Simulation summary

According to r²SCAN+U, columbite-type zinc metavanadate has a net magnetization of 0.0 Bohr magnetons per atom.

At the r²SCAN level, HfWSi (Pnma, #62) shows a ΔEf of -0.7 eV per atom.